La2CoAlO6 (R-3, no. 148) was studied in r2SCAN, where its electron band mass equals 1.31 m_e.
Within rVV10, W2SeTe3 (Pmc2_1, no. 26) (remark: doubtful) is found to have an electron band mass of 0.51 m_e.
ScSbSeTe2 (C2/m, no. 12) was studied in rVV10, where its electron band mass equals 0.63 m_e.
CdZnSe2 (Pmn2_1, no. 31) was studied in WC, where its electron band mass equals 0.07 m_e.
Within r2SCAN, BaScCuTe3 (Cmcm, no. 63) is found to have an electron band mass of 0.58 m_e.
Within HSE06, LiTaIrAl (F-43m, no. 216) is found to have an electron band mass of 0.34 m_e.
Within HSE06, ZnGa2S2Te2 (P1) is found to have an electron band mass of 0.19 m_e.
AuGaTe2 (I-42d, no. 122) was studied in HSE06 (remark: doubtful: the gap is so narrow that the bands may be inverted), where its electron band mass equals 0.03 m_e.
Na2Pb2S3 (C2/m, no. 12) was studied in BLYP, where its electron band mass equals 0.50 m_e.
BeCdSSe (P3m1, no. 156) was studied in PBEsol+D3(BJ), where its electron band mass equals 0.15 m_e.
Sr4O2TeSe (Amm2, no. 38) was studied in GAM, where its electron band mass equals 0.28 m_e.
Cs2ZnSnTeSe3 (Cm, no. 8) was studied in PBEsol, where its electron band mass equals 0.48 m_e.
GaSc2Al2N5 (C2/m) was studied in r2SCAN, where its electron band mass equals 0.45 m_e.
InAl3As2Sb2 (R3m) was studied in LDA, where its electron band mass equals 0.05 m_e.
Within r2SCAN, SrZn2Sb2O8 (P-3) is found to have an electron band mass of 0.40 m_e.
Within r2SCAN, In2AlGa5Sb2As6 (Fmm2, no. 42) is found to have an electron band mass of 0.03 m_e.
Within PBEsol, Al6AsN5 (P31m, no. 157) is found to have an electron band mass of 0.26 m_e.
MgTa2Se2S2 (Pnnm, no. 58) was studied in SOGGA (remark: doubtful: the gap is so narrow that the bands may be inverted), where its electron band mass equals 0.54 m_e.
A 2D slab of HRhS2 (Pmn2_1, no. 31) (3-layer stack) was studied in r2SCAN+D3(BJ), where its electron band mass equals 0.24 m_e.
Within PBEsol, ZrTi3Si4O16 (C2, no. 5) (remark: doubtful: it relaxed to a cell whose proportions differ from the given one's by over 8%) is found to have an electron band mass of 4.25 m_e.
Within r2SCAN, Ba3CaTe2Se2 (Cmmm, no. 65) (remark: doubtful) is found to have an electron band mass of 0.39 m_e.
BiInSe3 (Pnma, no. 62) was studied in PBEsol, where its electron band mass equals 0.30 m_e.
Within HSE06+D3(BJ), W2Mo3S2Se8 (Cm, no. 8) (remark: doubtful) is found to have an electron band mass of 0.60 m_e.
TiVO4 (C2/m, no. 12) was studied in MVS (remark: doubtful), where its electron band mass equals 3.69 m_e.
Within r2SCAN, CaMgN12 (F222) is found to have an electron band mass of 0.79 m_e.
Within r2SCAN+D3(BJ)-ATM, a 2D slab of Al3B5N5P3 (Cm, no. 8) (1 ML) is found to have an electron band mass of 0.62 m_e.
Cs4BiSbO5 (Cm, no. 8) was studied in optB88-vdW (remark: doubtful), where its electron band mass equals 1.31 m_e.
CsRbMn2Br6 (P-6m2, no. 187) was studied in r2SCAN (remark: not the ground state), where its electron band mass equals 1.44 m_e.
Within r2SCAN, TeSe3O8 (C2, no. 5) (remark: doubtful) is found to have an electron band mass of 1.99 m_e.
AlGa4N3As2 (P1) was studied in r2SCAN, where its electron band mass equals 0.12 m_e.
Within r2SCAN+D3(BJ), a 2D slab of InGaSSe (P3m1, no. 156) (4-layer stack) is found to have an electron band mass of 0.19 m_e.
MgCu2SiSTe3 (Cm, no. 8) was studied in LDA (remark: doubtful), where its electron band mass equals 0.16 m_e.